Computed values

[HSE06 + a hydrogenic model with r2SCAN's band mass] tetragonal perovskite TiBaO3, P_i defect (remark: the perfect host is probably unstable at 0 K; a lower state may be missing; not converged with the cell's size; the host's gap is unsure; this method missed its lab check): (2+/3+) charge transition level above the VBM = 3.35 eV, (2+/3+) charge transition level below the CBM = 0.00 eV
[HSE06] m-ZrO2, Si_Zr–C_O pair, most stable geometry for each charge state (remark: not checked against measurements): (2+/3+) charge transition level above the VBM = 2.80 eV, pressure coefficient of ε(+3/+2) − EV = -19 meV/GPa, d[EC − ε(+3/+2)]/dP = 16 meV/GPa
[DD-RSH-CAM] alpha-Al2O3 in R-3c, Si on O's site (remark: an unsure finite-size correction; the host's gap may be too wide): (4+/6+) charge transition level above the VBM = 3.21 eV, (4+/6+) charge transition level below the CBM = 6.78 eV
[DD-PBE0 on r2SCAN geometries] Sr interstitial in hydrogenated amorphous silicon (a-Si:H, 10 at.% H), lowest-energy site per supercell, averaged over supercells (remark: not checked against measurements; a learned potential made the glass; a charge between them is left out, as it didn't stay on the guest): (0/2+) charge transition level above the VBM = 0.64 eV
[HISS] zinc-blende GaP, Cu_Ga defect, overall spin moment 1 μB when the defect charge is -1, 0 μB when it is -2 (remark: this method missed its lab check): (2-/-) charge transition level above the VBM = 0.94 eV, (2-/-) charge transition level below the CBM = 1.61 eV
[DD-r2SCAN] C in Fd-3m, B on C's site next to interstitial H, net spin 1 μB at charge -1 and 0 μB at charge -2 (remark: the pair isn't bound at some charges): (2-/-) charge transition level above the VBM = 5.21 eV, (2-/-) charge transition level below the CBM = 0.38 eV
[r2SCAN with HSE06 band edges] WO3 in P21/c, Ce on W's site (remark: less sure for a partly filled d or f shell; the host's gap is unsure; not checked against measurements): (0/2+) charge transition level above the VBM = 1.13 eV, (0/2+) charge transition level below the CBM = 1.98 eV, (2-/0) charge transition level above the VBM = 1.41 eV, (2-/0) charge transition level below the CBM = 1.69 eV
[r2SCAN] diamond cubic Si, F_i–Bi_Si pair, most stable geometry for each charge state (remark: the pair may not be bound; one charge would lose its carrier to a band): (0/2+) charge transition level above the VBM = -0.11 eV, pressure coefficient of ε(+2/0) − EV = -19 meV/GPa, d[EC − ε(+2/0)]/dP = 1 meV/GPa
[r2SCAN+rVV10] Ti_ad on free-standing ML 2H-WSe2 at 4% tensile biaxial strain (remark: depends on the cell's size; the same atoms are lower as another defect; such values missed their lab check): (-/0) charge transition level above the VBM = 1.33 eV, (-/0) charge transition level below the CBM = -0.22 eV, ε(0/-1) vs. vacuum = -4.07 eV
[PBEsol on r2SCAN geometries] single Fe atom inserted into an amorphous SiCN:H network with 39 at.% H, lowest-energy site per supercell, averaged over supercells (remark: not checked against measurements; the glass is a bond-switching model; this method may prefer other sites): (-/0) charge transition level above the VBM = 2.06 eV
[HISS] c-BAs, Mn_B defect, overall spin moment 4 μB when the defect charge is 0, 5 μB when it is -1 (remark: this method missed its lab check): (-/0) charge transition level above the VBM = 0.51 eV, (-/0) charge transition level below the CBM = 1.63 eV
[DD-RSH-CAM] 1T-HfS2, Bi_S defect (remark: spin-orbit coupling matters here, and is left out; this method missed its lab check): (3+/4+) charge transition level above the VBM = 0.61 eV, (3+/4+) charge transition level below the CBM = 1.46 eV, (+/3+) charge transition level above the VBM = 1.08 eV, (+/3+) charge transition level below the CBM = 0.98 eV
[r2SCAN+rVV10 with HSE06 band edges + a hydrogenic model with r2SCAN's band mass] rhombohedral Bi2Se3, Li_i defect (remark: a lower state may be missing; spin-orbit coupling matters here, and is left out; this method missed its lab check): (0/+) charge transition level above the VBM = 0.81 eV, (0/+) charge transition level below the CBM = 0.00 eV
[r2SCAN+rVV10 with HSE06 band edges + a hydrogenic model with r2SCAN's band mass] ordered AlSb0.75As0.25 in P-43m, Te_Sb defect, atomically ordered alloy (remark: spin-orbit coupling matters here, and is left out; this method missed its lab check): (0/+) charge transition level above the VBM = 1.40 eV, (0/+) charge transition level below the CBM = 0.02 eV
[HSE06] rutile GeO2 in P42/mnm, Ir on Ge's site, net spin 1 μB at charge 0 and 0 μB at charge -1: (-/0) charge transition level above the VBM = 2.79 eV, (-/0) charge transition level below the CBM = 0.98 eV
[r2SCAN+rVV10+SOC] an adatom of Cl on free-standing monolayer ZrNCl (β) (remark: such values missed their lab check): (-/0) charge transition level above the VBM = 1.88 eV, (-/0) charge transition level below the CBM = 0.31 eV, ε(0/-1) vs. vacuum = -5.06 eV
[HISS] zinc-blende GaSb in F-43m, Cu on Ga's site, net spin 1 μB at charge -1 and 0 μB at charge -2 (remark: depends on the cell's size; this method missed its lab check): (2-/-) charge transition level above the VBM = 0.26 eV, (2-/-) charge transition level below the CBM = 0.82 eV
[r2SCAN with HSE06 band edges] ordered ZnSe0.25S0.75 in P-43m, As_i defect, atomically ordered alloy (remark: a lower state may be missing; the guest may have taken a host atom's site; an unsure finite-size correction; the host's gap may be too narrow): (+/3+) charge transition level above the VBM = 0.58 eV, (+/3+) charge transition level below the CBM = 2.46 eV
[HSE06] luzonite-type Ga0.75Al0.25As, C_Al defect, atomically ordered alloy (remark: a charge may not be stable; this method missed its lab check): (0/+) charge transition level above the VBM = 1.31 eV, (0/+) charge transition level below the CBM = 0.36 eV, (-/0) charge transition level above the VBM = 1.33 eV, (-/0) charge transition level below the CBM = 0.34 eV
[DD-r2SCAN] ordered Hf0.5Zr0.5O2 in Pc, Ga_Hf–C_O pair, chemically ordered alloy, most stable configuration at every charge state (remark: its two charges lie on unlike sites or axes; not checked against measurements): (+/3+) charge transition level above the VBM = 3.34 eV, pressure coefficient of ε(+3/+1) − EV = -13 meV/GPa, d[EC − ε(+3/+1)]/dP = 26 meV/GPa
[HSE06] monoclinic HfO2, Ta_Hf–Ba_Hf pair, most stable geometry for each charge state (remark: not checked against measurements): (2-/-) charge transition level above the VBM = 4.99 eV, pressure coefficient of ε(-1/-2) − EV = 4 meV/GPa, d[EC − ε(-1/-2)]/dP = -3 meV/GPa
[r2SCAN] alpha-GaN, F_i–Cd_Ga pair, most stable geometry for each charge state (remark: the spin is unsure; not checked against measurements): (-/0) charge transition level above the VBM = 0.10 eV, pressure coefficient of ε(0/-1) − EV = -21 meV/GPa, d[EC − ε(0/-1)]/dP = 56 meV/GPa
[r2SCAN with HSE06 band edges] rhombohedral NbLiO3 in R3c, Co_Nb defect (remark: less sure for a partly filled d or f shell; a charge may not be stable; the host's gap is unsure; this method missed its lab check): (0/+) charge transition level above the VBM = 1.60 eV, (0/+) charge transition level below the CBM = 3.43 eV, (-/0) charge transition level above the VBM = 1.81 eV, (-/0) charge transition level below the CBM = 3.22 eV
[r2SCAN] an extra Pt atom in amorphous Al2O3, mean over cells' lowest sites (remark: not checked against measurements; a learned potential made the glass): (0/2+) charge transition level above the VBM = 1.52 eV, (-/0) charge transition level above the VBM = 3.64 eV